First-principles data

Formula	Symmetry	Theory	Remark	Formation energy per atom [eV atom⁻¹]
Mg₂ZnCd₃SeSTe₄	No. 8	SG4	doubtful: it includes the strain energy of another functional's geometry	-0.56